According to SevenNet-0 (machine-learned potential), Sn$_{2}$In$_{2}$Ag$_{2}$Au$_{3}$ in Imm2, No. 44 (under biaxial strain of -1.5% in the (100) plane) has a volume of 23.9 Å3/atom.

At the SevenNet-0 (machine-learned potential) level, PbHfZn$_{2}$O$_{6}$ in R3, No. 146 shows a G$_{H}$ of 52.65 GPa, a Hill-averaged Young's modulus of 140.4 GPa, a c$_{11}$ of 234.3 GPa, a c$_{12}$ of 119.7 GPa, a c$_{13}$ of 94.68 GPa and a c$_{33}$ of 192.5 GPa.